First-principles data

1. adsorbate-free GaN(11-20), reaction B(C2H5)3(g) → B(C2H5)2* + C2H5* (dissociative adsorption; B(C2H5)2 goes to the N atom and C2H5 to the Ga atom) at two bonded surface atoms (bare Ga and bare N), 1.14 nm² surface cell: HSE06-D3(BJ)//r²SCAN+rVV10 (remark: r2SCAN+rVV10 missed its lab check on barriers) transition-state energy above the adsorbed reactants 0.44 eV, transition-state energy relative to the separated reactants -1.54 eV, energy barrier in the reverse direction 1.08 eV, largest energy rise from any state to any later state along the reaction coordinate 0.44 eV
2. 4H-SiC, silicon-site titanium next to an oxygen interstitial (Ti_Si–O_i), 4H polytype, charge +1, spin 1/2, on the quasi-cubic site of Si, about Cs symmetry, nucleus: C with 4 Si at 1.88 to 1.89 Å, 2.9 Å from the atom with the most spin, mean of 2 alike: r²SCAN on HSE06 geometries ∫(ρ↑ − ρ↓) dV over the atom's Voronoi cell 0.044 electrons
3. a-GaZnO (Ga:Zn = 1:5), Zn atom (bonded to 4 O; 3.28 Å from the defect) at an O vacancy with one H 2.6 Å away (charge -1; as H on metal; the missing O was bonded to 1 Ga and 2 Zn; the metals nearest to the vacant site are Zn at 1.4 Å, Zn at 1.5 Å, Zn at 1.8 Å, Ga at 2.5 Å and Zn at 2.9 Å): r2SCAN (remark: not checked against measurements; a learned potential made the glass; it may ionize in a larger cell; metals trap two of the electrons, and in HSE06 such forms are almost never as stable as charge +1; without the cell's charged background, about 0.2 eV higher per unit of positive charge; with the core hole its sign may differ) initial-state Zn 1s core-level binding energy shift relative to the Zn average in the defect-free film -0.20 eV, initial-state ΔBE(Zn 1s) vs. the same atom without the defect 0.04 eV
4. the gas-phase protolysis Cu(dmap)2 + CH3OH → Cu(CH3O)(dmap) + Hdmap, Hdmap: 1-dimethylamino-2-propanol, dmap: 1-dimethylamino-2-propoxide: transition-state theory with Eckart tunneling on PBE0-D3(BJ)//ωB97X-D3(BJ) (remark: the same calculation in ωB97M-V missed its lab check on rates; in ωB97M-V at 300 °C it's limited by the products' separation, so only an upper bound; overstated, as the saddle lies below the reactants) log₁₀ of the rate coefficient in cm³ molecule⁻¹ s⁻¹ at 100 °C in the high-pressure limit -18.7, log₁₀ of the rate coefficient in cm³ molecule⁻¹ s⁻¹ at 200 °C in the high-pressure limit -16.2, log₁₀ of the rate coefficient in cm³ molecule⁻¹ s⁻¹ at 300 °C in the high-pressure limit -14.9, log₁₀ of the rate coefficient in cm³ molecule⁻¹ s⁻¹ at 400 °C in the high-pressure limit -14.7